Simulation summary

When a (110)-oriented Fr3FeF6 surface (space group Fm-3m) (6.8-Å-thick slab) is calculated with r²SCAN, the specific surface energy is 0.19 J m⁻².

We ran r²SCAN on a neutral F vacancy (next to 1 Cd) in CsK2CdF5 (space group Immm) (36-atom cell) and found that its calculated largest Eg near the Fermi energy is 3.345 eV and its calculated ε(lowest unoccupied) − ε(highest occupied) is 0.895 eV.

When LaAg3Al (space group I4mm) is calculated with r²SCAN, the volume per atom is 22.0 Å³ per atom.

When Ti2CoCu (space group P4mm) is calculated with EAM (force field), the C44 is 79.83 GPa, the ν_VRH is 0.370, the polycrystalline longitudinal elastic wave velocity vl is 5.119 km s⁻¹, the transverse wave speed cT in a polycrystalline solid is 2.325 km s⁻¹ and the elastic Debye temperature θD is 320.0 K.

When Mo3W5Cr (space group Imm2) is calculated with HISS, the D(E) averaged from about 0.4 eV below to about 0.4 eV above EF is 0.343 states/eV per atom.

We ran HSE on Mg_Ir (site 1 of 2) in FeIr3 (space group P4/mmm) (1 out of 24) and found that its D(E) averaged from about 0.4 eV below to about 0.4 eV above EF is 0.670 states/eV per atom, its net magnetic moment of the simulation cell (spin only) is 0.000 μ_B and its largest local spin magnetic moment μ_spin is 3.646 μ_B.

We ran r2SCAN+SOC on He_i^0 in CaPdAs2 (space group P21/m) (32-atom supercell) and found that its D(E) averaged from about 0.4 eV below to about 0.4 eV above EF is 0.333 states/eV per atom.

When La3Y2ScTe6 (space group P-1) is calculated with GGA-PBEsol, the D(E) averaged from about 0.4 eV below to about 0.4 eV above EF is 0.659 states/eV per atom.

We ran HSE on Ba_Ga^0 (site 2 of 5) in ordered BaIn0.5Ga3.5 (space group P-4m2) (30-atom supercell, referenced to the pure elements) (remark: doubtful: it includes the strain energy of another functional's geometry) and found that its energy of formation is 1.83 eV.

We ran GGA-PBEsol on a (100)-oriented MoSi2-type Au2Al surface (space group I4/mmm) (6.7-Å-thick slab) and found that its vacuum work function is 4.54 eV.

When Li_Ga (3-fold site) in FeGa3 (space group P42/mnm) (1 out of 24) is calculated with PBEsol+DMFT, the largest long-lived d-shell local moment in the paramagnetic state is 0.599 μ_B and the largest instantaneous d-shell moment m_inst is 1.760 μ_B.

When Mg_i^0 in BaMg11Zn (space group C2/m) (52-atom supercell) is calculated with r²SCAN, the D(E) averaged from about 0.4 eV below to about 0.4 eV above EF is 0.401 states/eV per atom.

We ran r²SCAN on Na_Zr in Zr2Cu2GeSiP2 (space group P-4m2) (1 out of 8) and found that its cell parameter a is 3.616 Å, its length of lattice vector c is 9.535 Å, its mean dopant–neighbour distance over the 12 closest atoms is 2.914 Å and its per-atom volume change ΔV/V0 is 0.942 %.

We ran MVS on a (110)-oriented TiMnRuSn surface (space group F-43m) (8.7-Å-thick slab) (remark: doubtful) and found that its vacuum work function is 4.33 eV.

We ran r²SCAN on Bi_Sn in Zr6AuSn (space group Pm-3) (1 out of 4) and found that its substitutional energy is 0.57 eV.

When Al_i^0 in Ga3AlN2As2 (space group Cm) (32-atom supercell, referenced to the pure elements) is calculated with MACE-MPA-0 (machine-learned potential), the energy of formation is 1.39 eV.